## AlBa4Zn4 (space group P42/n)
r2SCAN results
average Bader charge of Ba: 1.02 e
average Bader charge of Zn: -1.05 e
average Bader charge of Al: 0.14 e

## Cl9Cs3Hg2Pb (space group P-3m1)
r²SCAN+rVV10 results
average Bader charge of Cs: 0.89 e
average Bader charge of Pb: 1.32 e
average Bader charge of Hg: 0.95 e
average Bader charge of Cl: -0.65 e

## Au3In6Sr (space group P21/m)
r2SCAN results
average Bader charge of Sr: 1.37 e
average Bader charge of Au: -1.15 e
average Bader charge of In: 0.35 e

## RbKPuF6 (space group P-31c)
r²SCAN+U results
average Bader charge of Rb: 0.93 e
average Bader charge of K: 0.91 e
average Bader charge of Pu: 2.72 e
average Bader charge of F: -0.76 e